With HSE06+D3, we obtain for H1 O2 Ta1 in R3m a mass per unit volume of 9.011 g/cm³, a mean nearest-neighbor separation of 1.931 Å, a unit-cell parameter a of 3.028 Å, a c of 14.89 Å and an O-site bond length averaged over the 6 nearest neighbours of 2.115 Å.
With r²SCAN, we obtain for CoIr3Ge4 in Pm a mass per unit volume of 12.80 g/cm³, a mean nearest-neighbor separation of 2.433 Å, a unit-cell parameter a of 5.495 Å, a length of lattice vector b of 3.506 Å, a c of 6.234 Å and an interaxial angle β in the conventional cell of 90.06 degrees.